Relaxed structures from a DFT study of AlH(CH3)2 adsorbed on Al-terminated RuAl(100) precovered with 13.0 F per nm²

They can include metastable forms and reference structures, such as a clean host or a free molecule. Learned potentials proposed many of the starting structures, and made any amorphous part.

A slab (Al49C2F14H7Ru36), relaxed in rev-vdW-DF2 with the first 48 atoms held:
108
Lattice="10.7907 0 0 -4.1503 9.9606 0 0 0 27.5" pbc="T T F"
Al 0 0 6
Al 4.15 0.83 6
Al 8.3 1.66 6
Al 1.66 2.49 6
Al 5.81 3.32 6
Al -0.83 4.15 6
Al 3.32 4.98 6
Al 7.471 5.81 6
Al 0.83 6.64 6
Al 4.98 7.471 6
Al -1.66 8.3 6
Al 2.49 9.131 6
Ru 2.075 0.415 7.496
Ru 6.225 1.245 7.496
Ru -0.415 2.075 7.496
Ru 3.735 2.905 7.496
Ru 7.886 3.735 7.496
Ru 1.245 4.565 7.496
Ru 5.395 5.395 7.496
Ru -1.245 6.225 7.496
Ru 2.905 7.056 7.496
Ru 7.055 7.886 7.496
Ru 0.415 8.716 7.496
Ru 4.565 9.546 7.496
Al 0 0 8.993
Al 4.15 0.83 8.993
Al 8.3 1.66 8.993
Al 1.66 2.49 8.993
Al 5.81 3.32 8.993
Al -0.83 4.15 8.993
Al 3.32 4.98 8.993
Al 7.471 5.81 8.993
Al 0.83 6.64 8.993
Al 4.98 7.471 8.993
Al -1.66 8.3 8.993
Al 2.49 9.131 8.993
Ru 2.075 0.415 10.489
Ru 6.225 1.245 10.489
Ru -0.415 2.075 10.489
Ru 3.735 2.905 10.489
Ru 7.886 3.735 10.489
Ru 1.245 4.565 10.489
Ru 5.395 5.395 10.489
Ru -1.245 6.225 10.489
Ru 2.905 7.056 10.489
Ru 7.055 7.886 10.489
Ru 0.415 8.716 10.489
Ru 4.565 9.546 10.489
Al 10.779 0.018 11.899
Al 5.838 3.302 11.914
Al 3.286 4.995 11.928
Al -1.653 8.282 11.941
Al 4.124 0.867 12.014
Al 8.306 1.642 11.987
Al 1.732 2.483 12.036
Al -0.823 4.129 11.999
Al 7.429 5.835 12.024
Al 0.823 6.652 11.974
Al 4.988 7.422 11.998
Al 2.486 9.157 12.019
Ru 1.958 0.273 13.546
Ru 6.218 1.317 13.53
Ru -0.361 2.013 13.468
Ru 7.871 3.712 13.456
Ru 1.263 4.588 13.473
Ru 5.287 5.249 13.507
Ru -1.251 6.231 13.462
Ru 2.892 7.04 13.475
Ru 7.075 8.03 13.491
Ru 0.359 8.732 13.465
Ru 4.641 9.517 13.457
Ru 3.902 3.073 13.576
Al 2.487 9.154 14.845
Al 4.109 0.83 14.881
Al -0.819 4.142 14.861
Al 7.429 5.77 14.935
Al 8.383 1.602 15.007
Al 1.771 2.573 15.003
Al 0.731 6.747 15.038
Al 4.947 7.399 15.02
Al -1.746 8.075 15.343
Al 3.034 5.209 15.38
Al 6.03 3.208 15.472
Al 0.119 0.049 15.677
F 9.44 0.888 16.349
F 1.005 1.618 16.329
F 2.565 3.705 16.305
F 6.654 4.742 16.254
F 4.283 6.186 16.317
F -2.649 6.734 16.286
F -0.268 7.693 16.331
F 5.778 8.435 16.269
F 7.377 2.281 16.352
F 1.712 6.071 16.385
F -0.833 4.104 16.544
F 2.626 9.04 16.522
F -2.597 9.203 16.527
H 4.05 0.669 16.561
F 5.02 2.945 16.97
Al 4.464 1.558 18.067
H 6.931 0.799 18.402
H 2.16 2.723 18.528
C 5.991 0.755 18.963
H 2.172 1.026 19.041
C 2.783 1.941 18.978
H 1.642 9.655 19.186
H 6.137 1.269 19.928
H 3.01 2.241 20.015

A slab (Al49C2F14H7Ru36), relaxed in rev-vdW-DF2 with the first 48 atoms held:
108
Lattice="10.7907 0 0 -4.1503 9.9606 0 0 0 27.5" pbc="T T F"
Al 0 0 6
Al 4.15 0.83 6
Al 8.3 1.66 6
Al 1.66 2.49 6
Al 5.81 3.32 6
Al -0.83 4.15 6
Al 3.32 4.98 6
Al 7.471 5.81 6
Al 0.83 6.64 6
Al 4.98 7.471 6
Al -1.66 8.3 6
Al 2.49 9.131 6
Ru 2.075 0.415 7.496
Ru 6.225 1.245 7.496
Ru -0.415 2.075 7.496
Ru 3.735 2.905 7.496
Ru 7.886 3.735 7.496
Ru 1.245 4.565 7.496
Ru 5.395 5.395 7.496
Ru -1.245 6.225 7.496
Ru 2.905 7.056 7.496
Ru 7.055 7.886 7.496
Ru 0.415 8.716 7.496
Ru 4.565 9.546 7.496
Al 0 0 8.993
Al 4.15 0.83 8.993
Al 8.3 1.66 8.993
Al 1.66 2.49 8.993
Al 5.81 3.32 8.993
Al -0.83 4.15 8.993
Al 3.32 4.98 8.993
Al 7.471 5.81 8.993
Al 0.83 6.64 8.993
Al 4.98 7.471 8.993
Al -1.66 8.3 8.993
Al 2.49 9.131 8.993
Ru 2.075 0.415 10.489
Ru 6.225 1.245 10.489
Ru -0.415 2.075 10.489
Ru 3.735 2.905 10.489
Ru 7.886 3.735 10.489
Ru 1.245 4.565 10.489
Ru 5.395 5.395 10.489
Ru -1.245 6.225 10.489
Ru 2.905 7.056 10.489
Ru 7.055 7.886 10.489
Ru 0.415 8.716 10.489
Ru 4.565 9.546 10.489
Al 8.285 1.608 11.926
Al 0.85 6.693 11.932
Al 4.145 0.858 11.962
Al 1.615 2.529 11.997
Al 5.782 3.338 12.005
Al -0.825 4.166 11.96
Al 3.378 4.996 11.98
Al -1.674 8.33 11.966
Al 2.544 9.067 11.996
Al -4.141 9.946 11.96
Al 7.414 5.795 12.059
Al 4.993 7.401 12.051
Ru 2.07 0.468 13.427
Ru 6.24 1.189 13.403
Ru -0.517 2.046 13.44
Ru 7.916 3.642 13.4
Ru 1.251 4.677 13.415
Ru -1.195 6.294 13.425
Ru 0.409 8.748 13.433
Ru 3.672 2.922 13.453
Ru 2.88 6.966 13.537
Ru 7.095 7.915 13.508
Ru 4.647 9.534 13.503
Ru 5.366 5.259 13.861
Al -0.852 4.189 14.903
Al 4.197 0.88 14.952
Al 7.608 5.784 14.968
Al 4.956 7.505 14.964
Al 2.5 9.076 14.959
Al 1.404 2.63 15.085
Al 5.922 3.106 15.054
Al 0.113 0.138 15.2
Al 0.775 6.897 15.244
Al -1.575 8.501 15.203
Al 8.251 1.37 15.266
Al 3.08 5.04 15.347
F 2.688 3.386 16.101
F -1.973 4.877 16.14
F 1.262 1.248 16.216
F 4.905 2.066 16.209
F 7.404 2.693 16.19
F 0.108 3.449 16.22
F -3.1 8.802 16.224
F 7.229 0.194 16.309
F 1.505 5.657 16.299
F -0.738 7.278 16.291
F 1.675 8.148 16.307
F -0.665 9.82 16.254
F 9.63 0.831 16.38
H 7.161 6.426 16.469
Al 5.646 5.679 16.834
F 3.862 5.324 16.954
C 4.97 7.709 17.11
H 3.901 7.932 17.246
H 5.544 8.636 17.201
H 5.218 7.213 18.081
H 5.742 3.55 18.318
H 7.33 4.372 18.327
C 6.245 4.528 18.308
H 5.955 5.04 19.244

A slab (Al49C2F14H7Ru36), relaxed in rev-vdW-DF2 with the first 48 atoms held:
108
Lattice="10.7907 0 0 -4.1503 9.9606 0 0 0 27.5" pbc="T T F"
Al 0 0 6
Al 4.15 0.83 6
Al 8.3 1.66 6
Al 1.66 2.49 6
Al 5.81 3.32 6
Al -0.83 4.15 6
Al 3.32 4.98 6
Al 7.471 5.81 6
Al 0.83 6.64 6
Al 4.98 7.471 6
Al -1.66 8.3 6
Al 2.49 9.131 6
Ru 2.075 0.415 7.496
Ru 6.225 1.245 7.496
Ru -0.415 2.075 7.496
Ru 3.735 2.905 7.496
Ru 7.886 3.735 7.496
Ru 1.245 4.565 7.496
Ru 5.395 5.395 7.496
Ru -1.245 6.225 7.496
Ru 2.905 7.056 7.496
Ru 7.055 7.886 7.496
Ru 0.415 8.716 7.496
Ru 4.565 9.546 7.496
Al 0 0 8.993
Al 4.15 0.83 8.993
Al 8.3 1.66 8.993
Al 1.66 2.49 8.993
Al 5.81 3.32 8.993
Al -0.83 4.15 8.993
Al 3.32 4.98 8.993
Al 7.471 5.81 8.993
Al 0.83 6.64 8.993
Al 4.98 7.471 8.993
Al -1.66 8.3 8.993
Al 2.49 9.131 8.993
Ru 2.075 0.415 10.489
Ru 6.225 1.245 10.489
Ru -0.415 2.075 10.489
Ru 3.735 2.905 10.489
Ru 7.886 3.735 10.489
Ru 1.245 4.565 10.489
Ru 5.395 5.395 10.489
Ru -1.245 6.225 10.489
Ru 2.905 7.056 10.489
Ru 7.055 7.886 10.489
Ru 0.415 8.716 10.489
Ru 4.565 9.546 10.489
Al 0.018 0.054 11.947
Al 1.657 2.537 11.941
Al 0.844 6.643 11.95
Al 4.96 7.422 11.907
Al 4.219 0.835 11.98
Al -0.846 4.181 11.961
Al 3.357 4.91 11.996
Al 7.464 5.812 11.984
Al -1.719 8.342 11.989
Al 2.501 9.149 12.02
Al 8.25 1.63 12.052
Al 5.814 3.257 12.054
Ru 2.095 0.515 13.422
Ru -0.412 2.156 13.445
Ru -1.245 6.287 13.411
Ru 2.937 6.999 13.41
Ru 6.906 7.93 13.439
Ru 0.366 8.684 13.413
Ru 4.696 9.44 13.45
Ru 3.678 2.796 13.527
Ru 7.924 3.751 13.497
Ru 1.225 4.588 13.457
Ru 5.441 5.397 13.509
Ru 6.239 1.129 13.836
Al 5.769 3.378 14.931
Al 8.427 1.639 15.031
Al 3.279 4.864 14.969
Al 0.898 6.705 14.951
Al 2.609 8.932 15.024
Al 4.048 0.716 15.101
Al -1.897 8.396 15.054
Al 0.169 0.332 15.184
Al -0.776 4.438 15.21
Al 7.53 5.929 15.153
Al 1.502 2.763 15.264
Al 4.858 7.088 15.332
F 9.579 0.727 16.248
F 8.456 4.635 16.19
F -2.069 6.995 16.166
F 1.573 7.932 16.193
F 4.087 8.475 16.189
F -3.42 8.935 16.153
F -0.767 9.246 16.154
F 1.398 1.319 16.307
F -0.011 3.297 16.341
F 2.582 3.76 16.341
F 0.156 5.76 16.273
F 3.785 5.947 16.356
F 6.258 6.564 16.386
H 7.885 2.215 16.53
F 4.434 1.336 16.75
Al 6.304 1.53 16.761
C 5.783 3.568 17.092
H 4.758 3.949 17.178
H 6.496 4.381 17.245
H 5.866 3.007 18.055
C 6.72 0.299 18.233
H 1.943 9.358 18.241
H 7.776 0.004 18.268
H 6.497 0.852 19.164

A slab (Al49C2F14H7Ru36), relaxed in rev-vdW-DF2 with the first 48 atoms held:
108
Lattice="10.7907 0 0 -4.1503 9.9606 0 0 0 27.5" pbc="T T F"
Al 0 0 6
Al 4.15 0.83 6
Al 8.3 1.66 6
Al 1.66 2.49 6
Al 5.81 3.32 6
Al -0.83 4.15 6
Al 3.32 4.98 6
Al 7.471 5.81 6
Al 0.83 6.64 6
Al 4.98 7.471 6
Al -1.66 8.3 6
Al 2.49 9.131 6
Ru 2.075 0.415 7.496
Ru 6.225 1.245 7.496
Ru -0.415 2.075 7.496
Ru 3.735 2.905 7.496
Ru 7.886 3.735 7.496
Ru 1.245 4.565 7.496
Ru 5.395 5.395 7.496
Ru -1.245 6.225 7.496
Ru 2.905 7.056 7.496
Ru 7.055 7.886 7.496
Ru 0.415 8.716 7.496
Ru 4.565 9.546 7.496
Al 0 0 8.993
Al 4.15 0.83 8.993
Al 8.3 1.66 8.993
Al 1.66 2.49 8.993
Al 5.81 3.32 8.993
Al -0.83 4.15 8.993
Al 3.32 4.98 8.993
Al 7.471 5.81 8.993
Al 0.83 6.64 8.993
Al 4.98 7.471 8.993
Al -1.66 8.3 8.993
Al 2.49 9.131 8.993
Ru 2.075 0.415 10.489
Ru 6.225 1.245 10.489
Ru -0.415 2.075 10.489
Ru 3.735 2.905 10.489
Ru 7.886 3.735 10.489
Ru 1.245 4.565 10.489
Ru 5.395 5.395 10.489
Ru -1.245 6.225 10.489
Ru 2.905 7.056 10.489
Ru 7.055 7.886 10.489
Ru 0.415 8.716 10.489
Ru 4.565 9.546 10.489
Al 8.283 1.663 11.936
Al 3.338 4.966 11.912
Al 0.821 6.656 11.936
Al -4.13 9.95 11.912
Al 4.115 0.854 11.998
Al 1.621 2.516 12.027
Al 5.814 3.338 11.974
Al -0.795 4.127 12.01
Al 7.466 5.813 12.021
Al 4.975 7.474 11.995
Al -1.675 8.29 11.974
Al 2.533 9.102 12.02
Ru 6.224 1.258 13.438
Ru 0.402 8.712 13.438
Ru 2.001 0.398 13.478
Ru -0.503 1.929 13.541
Ru 3.722 2.98 13.478
Ru 7.908 3.682 13.479
Ru 1.346 4.702 13.541
Ru 5.334 5.389 13.508
Ru -1.187 6.225 13.479
Ru 2.878 6.92 13.487
Ru 7.038 7.945 13.508
Ru 4.68 9.623 13.487
Al 4.133 0.842 14.843
Al 7.49 5.798 14.827
Al -0.799 4.129 14.872
Al 2.488 9.131 14.923
Al 1.654 2.494 15.009
Al 5.831 3.313 15.014
Al 4.96 7.484 15.024
Al -1.646 8.284 15.015
Al 8.111 1.556 15.297
Al 0.852 6.855 15.297
Al 0.045 0.022 15.669
Al 3.317 4.93 15.669
F 7.255 0.223 16.264
F 7.085 2.743 16.273
F -0.638 7.347 16.275
F 1.754 8.157 16.264
F 9.503 1.18 16.418
F 1.096 1.382 16.36
F 2.466 3.437 16.361
F 4.843 4.042 16.367
F 1.735 5.714 16.418
F 4.184 6.441 16.357
F 5.623 8.601 16.358
F -2.699 8.915 16.367
F 4.144 0.835 16.529
H -0.943 4.223 16.59
F 7.674 5.677 16.648
Al -1.966 4.908 17.926
H 8.308 2.462 18.639
H 0.097 6.338 18.613
H 6.847 3.452 18.744
H -1.39 7.281 18.775
C 7.936 3.465 18.896
C -0.964 6.274 18.896
H 8.125 3.618 19.971
H -1.003 6.018 19.967

A slab (Al49C2F14H7Ru36), relaxed in rev-vdW-DF2 with the first 48 atoms held:
108
Lattice="10.7907 0 0 -4.1503 9.9606 0 0 0 27.5" pbc="T T F"
Al 0 0 6
Al 4.15 0.83 6
Al 8.3 1.66 6
Al 1.66 2.49 6
Al 5.81 3.32 6
Al -0.83 4.15 6
Al 3.32 4.98 6
Al 7.471 5.81 6
Al 0.83 6.64 6
Al 4.98 7.471 6
Al -1.66 8.3 6
Al 2.49 9.131 6
Ru 2.075 0.415 7.496
Ru 6.225 1.245 7.496
Ru -0.415 2.075 7.496
Ru 3.735 2.905 7.496
Ru 7.886 3.735 7.496
Ru 1.245 4.565 7.496
Ru 5.395 5.395 7.496
Ru -1.245 6.225 7.496
Ru 2.905 7.056 7.496
Ru 7.055 7.886 7.496
Ru 0.415 8.716 7.496
Ru 4.565 9.546 7.496
Al 0 0 8.993
Al 4.15 0.83 8.993
Al 8.3 1.66 8.993
Al 1.66 2.49 8.993
Al 5.81 3.32 8.993
Al -0.83 4.15 8.993
Al 3.32 4.98 8.993
Al 7.471 5.81 8.993
Al 0.83 6.64 8.993
Al 4.98 7.471 8.993
Al -1.66 8.3 8.993
Al 2.49 9.131 8.993
Ru 2.075 0.415 10.489
Ru 6.225 1.245 10.489
Ru -0.415 2.075 10.489
Ru 3.735 2.905 10.489
Ru 7.886 3.735 10.489
Ru 1.245 4.565 10.489
Ru 5.395 5.395 10.489
Ru -1.245 6.225 10.489
Ru 2.905 7.056 10.489
Ru 7.055 7.886 10.489
Ru 0.415 8.716 10.489
Ru 4.565 9.546 10.489
Al -0.833 4.153 11.9
Al 2.485 9.134 11.906
Al 10.758 0.018 12.01
Al 4.142 0.836 11.972
Al 8.303 1.656 11.994
Al 1.674 2.481 11.966
Al 5.84 3.305 12.011
Al 3.292 5.004 12.011
Al 7.455 5.82 11.976
Al 0.835 6.64 11.995
Al 4.997 7.459 11.97
Al -1.634 8.278 12.011
Ru 2.077 0.416 13.47
Ru 6.228 1.149 13.491
Ru -0.41 2.193 13.489
Ru 3.735 2.904 13.473
Ru 7.982 3.764 13.478
Ru 1.14 4.516 13.489
Ru 5.395 5.399 13.496
Ru -1.236 6.127 13.479
Ru 2.907 7.169 13.49
Ru 7.052 7.886 13.493
Ru 0.504 8.75 13.492
Ru 4.462 9.499 13.491
Al 10.77 0.016 14.848
Al 5.829 3.311 14.865
Al 3.298 4.995 14.852
Al -1.647 8.288 14.867
Al 4.08 0.876 15.08
Al 8.309 1.646 15.059
Al 1.749 2.429 15.096
Al 7.389 5.867 15.056
Al 0.842 6.635 15.059
Al 5.069 7.412 15.082
Al -0.794 4.121 15.701
Al 2.505 9.116 15.689
F 5.161 0.156 16.337
F 2.921 1.65 16.31
F 8.485 5.118 16.274
F 7.604 0.575 16.378
F 9.02 2.712 16.371
F 0.684 3.142 16.371
F 0.123 5.57 16.369
F 6.257 6.631 16.43
F 1.555 7.698 16.378
F 4.009 8.11 16.366
F 10.656 0.177 16.519
F 5.966 3.234 16.543
F 3.104 5.062 16.522
F -1.55 8.202 16.546
H 4.904 4.497 18.558
H 7.867 5.859 18.736
H -3.667 9.026 18.721
Al 6.433 6.552 18.751
H 5.335 8.924 18.799
H 3.894 5.95 18.864
C 4.833 5.442 19.115
C 6.275 8.481 19.156
H 4.848 5.226 20.197
H 6.31 8.575 20.254

A slab (Al48F14Ru36), relaxed in rev-vdW-DF2 with the first 48 atoms held:
98
Lattice="10.7907 0 0 -4.1503 9.9606 0 0 0 27.5" pbc="T T F"
Al 0 0 6
Al 4.15 0.83 6
Al 8.3 1.66 6
Al 1.66 2.49 6
Al 5.81 3.32 6
Al -0.83 4.15 6
Al 3.32 4.98 6
Al 7.471 5.81 6
Al 0.83 6.64 6
Al 4.98 7.471 6
Al -1.66 8.3 6
Al 2.49 9.131 6
Ru 2.075 0.415 7.496
Ru 6.225 1.245 7.496
Ru -0.415 2.075 7.496
Ru 3.735 2.905 7.496
Ru 7.886 3.735 7.496
Ru 1.245 4.565 7.496
Ru 5.395 5.395 7.496
Ru -1.245 6.225 7.496
Ru 2.905 7.056 7.496
Ru 7.055 7.886 7.496
Ru 0.415 8.716 7.496
Ru 4.565 9.546 7.496
Al 0 0 8.993
Al 4.15 0.83 8.993
Al 8.3 1.66 8.993
Al 1.66 2.49 8.993
Al 5.81 3.32 8.993
Al -0.83 4.15 8.993
Al 3.32 4.98 8.993
Al 7.471 5.81 8.993
Al 0.83 6.64 8.993
Al 4.98 7.471 8.993
Al -1.66 8.3 8.993
Al 2.49 9.131 8.993
Ru 2.075 0.415 10.489
Ru 6.225 1.245 10.489
Ru -0.415 2.075 10.489
Ru 3.735 2.905 10.489
Ru 7.886 3.735 10.489
Ru 1.245 4.565 10.489
Ru 5.395 5.395 10.489
Ru -1.245 6.225 10.489
Ru 2.905 7.056 10.489
Ru 7.055 7.886 10.489
Ru 0.415 8.716 10.489
Ru 4.565 9.546 10.489
Al 0.01 0.011 11.93
Al 5.846 3.307 11.916
Al 3.277 5.016 11.908
Al 4.127 0.873 12.002
Al 8.34 1.65 11.966
Al 1.707 2.474 12.025
Al -0.82 4.13 12.007
Al 7.424 5.821 12.029
Al 0.802 6.666 11.996
Al 4.986 7.425 12.003
Al -1.657 8.287 11.963
Al 2.481 9.121 12.006
Ru 6.28 1.278 13.441
Ru -0.356 2.007 13.486
Ru 3.837 3.107 13.487
Ru 7.877 3.694 13.476
Ru 1.268 4.588 13.484
Ru 5.278 5.253 13.5
Ru -1.279 6.223 13.478
Ru 2.88 7.032 13.485
Ru 7.069 7.996 13.5
Ru 0.345 8.769 13.506
Ru 4.63 9.522 13.455
Ru 2.011 0.297 13.588
Al 4.187 0.949 14.827
Al -0.823 4.135 14.875
Al 2.483 9.141 14.858
Al 8.409 1.591 15.036
Al 1.765 2.585 15.028
Al 7.341 5.644 14.989
Al 0.703 6.745 15.044
Al 4.942 7.41 15.014
Al 6.023 3.02 15.375
Al 3.031 5.234 15.403
Al -1.814 7.974 15.372
Al 0.154 0.063 15.678
F 5.779 8.457 16.248
F 4.786 1.92 16.296
F 2.682 3.699 16.308
F 6.382 4.546 16.278
F 4.26 6.24 16.328
F 8.021 6.617 16.329
F 9.494 0.917 16.368
F 1.085 1.604 16.379
F 7.344 2.202 16.372
F 1.69 6.058 16.39
F -0.339 7.611 16.355
F -2.602 9.146 16.533
F 2.55 9.124 16.542
F -0.822 4.1 16.559
